{"formula": "κ-Co3AlC", "sg": "Pm-3m", "case": "(100) face", "xc": "DFT (r2SCAN)", "surface energy [J/m²]": 2.05}
{"formula": "raspite (lead tungstate)", "sg": "P2_1/c", "case": "(10-2) face", "xc": "r2SCAN+rVV10", "surface energy [J/m²]": 0.61}
{"formula": "CdZn4Te4Se", "sg": "Imm2", "case": "(152) face", "xc": "r2SCAN+rVV10", "surface energy [J/m²]": 0.45}
{"formula": "BiSb3Te6", "sg": "R3m", "case": "(11-20) surface", "xc": "r2SCAN+rVV10", "surface energy [J/m²]": 0.53}
{"formula": "TiFe5", "sg": "Cmmm", "case": "(111) face", "xc": "DFT (r2SCAN)", "surface energy [J/m²]": 2.36}
{"formula": "Sc6IrAg5", "sg": "Cmmm", "case": "(111) surface", "xc": "DFT (r2SCAN)", "surface energy [J/m²]": 1.27}
{"formula": "stannum indium sulfide (In4SnS8)", "sg": "R3m", "case": "(02-21) face", "xc": "r2SCAN+rVV10", "surface energy [J/m²]": 0.46}
{"formula": "LaCuI", "sg": "P-3m1", "case": "(0001) face", "xc": "r2SCAN+rVV10", "surface energy [J/m²]": 0.12}